crystal, case, theory, remark, "F binding energy (positive if bound) relative to interstitial F 5.1 Å into Al0.25Ga0.75N, Fermi level at the Al0.25Ga0.75N VBM [eV]"
an N vacancy with added F near the interface of Al2O3 on Al0.25Ga0.75N(0001), "1.5 Å into the Al0.25Ga0.75N from interface 1, the Ga face, (0001), of Al0.25Ga0.75N against Al2O3", HSE06 hybrid DFT, one site in one model; the defect moves or rebonds away from this site; a lower state of another sort isn't counted; not checked against measurements, 4.13